Simulation summary

a-SiO<sub>2</sub> with a surface OH coverage of 4.1 per nm², WCl5 adsorbed on a full inhibitor layer of bis(dimethylamino)dimethylsilane (bound by SiMe2(NMe2)2 + H* → SiC4H12N* + C2H7N; 2.1 per nm²), lateral cell area: 1.45 nm² by rev-vdW-DF2//r2SCAN+rVV10 (remark: not checked against measurements; one patch of a glass that a learned potential made; the slab has a lower form) -> molecular adsorption energy (negative if bound) -0.95 eV